formula & symmetry & method & hole effective mass (harmonic mean over directions) [m_0] \\
\hline
Al$_{4}$As$_{5}$Ga & Imm2 & r2SCAN+D3(BJ) & 0.240 \\